Within r2SCAN+rVV10, tetragonal (P42/nmc) ZrO2 with Ca on 3.12% of the cation sites and Mo on 3.12% of the cation sites (stress-free, one quasi-random Zr30CaMoO64 cell) is found to have an ECN(O) of 3.2 and a mean interatomic distance from O to its bonded neighbors of 2.134 Å.